Calculated properties

formula	space group	system	functional	remark	result	experiment
Sn2AsPCl2	Pm	isolated sheet, 2L	HSE06+D3(BJ)-ATM	doubtful	IP 4.9 eV	-
TaN (tantalum mononitride)	P-6m2	(11-20)-oriented surface, slab thickness = 5.8 Å	LDA	-	⟨d_NN⟩ 2.084 Å; film thickness (nucleus to nucleus) 4.150 Å; minimum atomic pair distance r_min 2.028 Å	-
rhombohedral bismuth triselenide	-	isolated sheet, 2L	PBE+D3(BJ)	-	cleaving energy 0.4 J/m^2	-
In2Al3Sb5	R3m	(11-20) surface, 8.9 Å film	r²SCAN+D4	doubtful: it includes the strain energy of another functional's geometry	specific surface energy 0.6 J/m^2	-
LaTaO4	Cmc21	P substituting for O (site 1 of 4), 6.25% P	HSE06	doubtful	calculated largest eigenvalue gap in the neighborhood of the Fermi level 1.629 eV	-
LiI (lithium iodide)	Fm-3m	(110)-oriented surface, slab thickness = 4.3 Å	r²SCAN+D3(BJ)	-	IP 6.4 eV	LiI (Fm-3m): ionisation energy = 7.3 eV (photoemission threshold)
GaAlP2	P-4m2	(100) surface, 9.7 Å film	PBEsol	-	electron affinity 4.6 eV	-
BaAlSi	P-6m2	La substituting for Ba, 1 in 8	LDA	-	substitution energy -0.4 eV	-
InSbSeTe2	R3m	isolated sheet, 3L	r²SCAN+D3(BJ)	-	cleaving energy 0.4 J/m^2	-
ordered W0.5Mo0.5	-	(001) thin film, approximately 9 Å thick, {110} in cubic notation, with tantalum replacing the outermost molybdenum	PBE	-	DOS within ~0.2 eV of E_F 0.730 states/eV per atom	-
ordered AlTe0.25Se0.375S0.375	P3m1	-	PBE+D3(BJ)	-	average electron effective mass 0.61 m₀	-
cubic BaCl2	Fm-3m	K substituting for Ba, 12.5% K	rVV10	doubtful	cell spin magnetic moment 0.329 μB; maximum atom-resolved spin moment 0.022 μB	-
TaW3Si8	Pmmm	neutral W vacancy (site 1 of 2), 24-atom cell	PBE	-	average outward displacement of the defect's nearest neighbors -0.046 Å; maximum change in position of a host atom 0.061 Å	-
VFeSb	F-43m	(110) surface, 10.1 Å film	PBE	doubtful: it includes the strain energy of another functional's geometry	specific surface energy 1.8 J/m^2	-
Ni4Pd2PtFe	P4mm	Al-for-Pt substitution (Al_{Pt}), on 1 of 4 sublattice sites	PBEsol	-	DOS within ~0.4 eV of E_F 1.107 states/eV per atom; DOS spin polarization near E_F -41.41 %; cell spin magnetic moment 23.64 μB; maximum atom-resolved spin moment 2.961 μB	-
NaCl-type tin antimonide	-	Bi-for-Sn substitution (Bi_{Sn}), on 1 of 16 sublattice sites	r2SCAN	-	DOS within ~0.4 eV of E_F 0.431 states/eV per atom	-
BiSbTeSe2	R3m	-	LDA	-	single-crystal elastic constant C33 54.61 GPa; single-crystal elastic constant C44 33.35 GPa; Γ-point frequency of the computational cell's topmost phonon branch 182.9 cm^-1; Hill-averaged Poisson ratio 0.247	-
Ge2BiSb3Te8	Pm	isolated sheet, 1 ML	rev-vdW-DF2	-	average electron effective mass 0.09 m₀	-
Fe3Ge	-	(111) thin film, t ≈ 8 Å, outermost Fe atoms replaced with Ni	PBEsol	-	⟨d_NN⟩ 2.482 Å; thickness between the outermost atoms 6.401 Å; nearest-neighbor distance between a substituted site and the rest of the film 2.470 Å	-
ordered Hf0.5Zr0.5GeO4	I-4	Nb-for-Ge substitution (Nb_{Ge}) (site 1 of 2), on 1 of 4 sublattice sites	PBE	-	substitution energy -2.0 eV	-
W2Zr2C3	R3m	vanadium-for-W substitution (site 1 of 2), on 1 of 8 sublattice sites	LDA	doubtful: it includes the strain energy of another functional's geometry	substitution energy -0.4 eV	-
ordered Mg0.4Zn0.6Te	R3m	(010)-oriented surface, slab thickness = 6.6 Å	PBEsol	-	IP 5.5 eV	-
AlCu2Co2	I4/mmm	(001)-oriented surface, slab thickness = 21.9 Å	PET-OMat-S (machine-learned potential)	-	specific surface energy 1.6 J/m^2	-
Ni9Fe2Mn	P4/mmm	Li-for-Ni substitution (Li_{Ni}) (site 4 of 4), 11.1% Li substitution	vdW-DF-C09	-	DOS within ~0.4 eV of E_F 0.820 states/eV per atom; DOS spin polarization near E_F -31.29 %; cell spin magnetic moment 13.44 μB; maximum atom-resolved spin moment 3.245 μB	-